First-principles data

Within DFT (PBEsol), TiMo2RuC2 (#44) is found to have a mean atomic volume of 12 Å³/atom. Within r2SCAN+D3(BJ), SiGeS4 (#49) (1/1 superlattice) is found to have a mean atomic volume of 25 Å³/atom.